Simulation summary

PBEsol gives Ge6Se2Te3S (C2) (on the lattice of Sn6Se2Te3S) (remark: without LO-TO splitting) a highest phonon wavenumber at q = 0 (without LO–TO splitting) of 250 cm^-1. PBEsol gives InAlPAs (P3m1) (at 3 GPa) (remark: without LO-TO splitting) a highest phonon wavenumber at q = 0 (without LO–TO splitting) of 428 cm^-1. PET-OMAD-S (machine-learned potential) gives MgCaScIn (F4̄3m) (remark: without LO-TO splitting) a highest phonon wavenumber at q = 0 (without LO–TO splitting) of 225 cm^-1. r²SCAN+D3(BJ) predicts that Ca₂VAsO₇ (Cm) (uniaxially strained by +1% along [100]) (remark: without LO-TO splitting) has a highest phonon wavenumber at q = 0 (without LO–TO splitting) of 936 cm^-1.